DFT results

MnCo$_3$P$_2$ (Pmn2$_1$, #31) was studied in DFT (PBE), where its heat of formation equals -0.57 eV per atom.
WMnB (P4/m) was studied in r2SCAN with spin-orbit coupling in second variation, where its μ$_{orb}$ of the most magnetic atom (r2SCAN) equals 0.027 Bohr magnetons.
Within r2SCAN meta-GGA, CsPdGaSe3 (Cmcm) is found to have a volume per atom of 34.9 Å3/atom.
CuCrF$_5$ (C2/c, #15) was studied in r2SCAN meta-GGA, where its maximum local magnetic moment equals 2.33 Bohr magnetons, its magnetisation μ$_{0M}$ equals 0.00 T and its energy of the lowest non-ferromagnetic order relative to the ferromagnetic state equals -30 meV per magnetic atom.
Na$_4$Ca$_4$La$_2$O$_9$ (Cmmm, #65) was studied in r2SCAN meta-GGA, where its heat of formation equals -2.77 eV per atom.
Within r2SCAN meta-GGA, Na$_2$MnP (Cmcm, #63) is found to have a volume per atom of 24.2 Å3/atom.
Within r2SCAN meta-GGA, cadmium osmate (Cd$_2$Os$_2$O$_7$) (Fd$\bar{3}$m, #227) is found to have a crystallographic density D$_x$ of 8.99 g cm⁻³, an energy relative to competing phases of -79 meV per atom and a cohesive energy per atom of 4.71 eV per atom.
Within r2SCAN linear response, mean field, NaCr2O4 (C2/m) (transition: Curie) is found to have a mean-field Curie temperature from linear-response theory of 565 K.
post-perovskite CaPtO$_3$ was studied in HSE06 hybrid DFT, where its calculated direct gap E$_g$^dir equals 3.26 eV, its crystallographic density D$_x$ equals 8.29 g cm⁻³ and its energy relative to competing phases equals 12 meV per atom.
Within HSEsol, LiGaSiS4 (I-4) is found to have a calculated direct gap E$_g$^dir of 4.59 eV and a crystallographic density D$_x$ of 2.67 g cm⁻³. In experiments on LiGaSiS4 (monoclinic), the density is 2.565 g/cm³ (single crystal, calculated from X-ray cell).
NaTiF$_5$ (P2$_1$/m, #11) was studied in r2SCAN+rVV10, where its net magnetic moment μ equals 0.00 Bohr magnetons per atom.
Ba3IrBr3 (Pm-3m) was studied in HSE06 with spin-orbit coupling, where its difference between the direct and fundamental band gaps (HSE06+SOC) equals 0.00 eV and its SOC-induced band gap narrowing (HSE06) equals 0.49 eV.
Within r2SCAN meta-GGA, strontium hexafluorosilicate (SrSiF$_6$) (P4$_2$/mcm, #132) is found to have a crystallographic density D$_x$ of 3.80 g cm⁻³, an energy relative to competing phases of 31 meV per atom and a cohesive energy per atom of 5.25 eV per atom.
Within diffusion Monte Carlo on cohesion (with LDA's fixed nodes), Be$_{11}$CAs$_6$ (R3, #146) is found to have a DMC cohesive energy of 3.54 eV per atom.
Within r2SCAN+rVV10, NiMnI2 (P3m1) is found to have a maximum local magnetic moment of 4.12 Bohr magnetons, a magnetisation μ$_{0M}$ of 0.00 T and an energy of the lowest non-ferromagnetic order relative to the ferromagnetic state of -1 meV per magnetic atom.
Within r2SCAN meta-GGA, HfNi4As2 (P42/mnm) (remark: the magnetic order is undecided) is found to have a net magnetic moment μ of 0.05 Bohr magnetons per atom.